Calculated properties

[r2SCAN+U+rVV10] Rb2MnBrCl5 [I4mm]: electron density of states mass = 1.4 m_e, effective density of conduction states at 300 K = 4.1e+19 per cm³, distance to the next conduction band of its spin = 0.15 eV, hole mass = 1.5 m_e, hole density of states mass = 3.9 m_e, effective density of valence states at 300 K = 1.9e+20 per cm³
[r2SCAN] AlGaCdS4 [I-4]: electron density of states mass = 0.26 m_e, effective density of conduction states at 300 K = 3.4e+18 per cm³, distance to the next conduction band = 1.04 eV, hole mass = 2.4 m_e, hole density of states mass = 14 m_e, effective density of valence states at 300 K = 1.3e+21 per cm³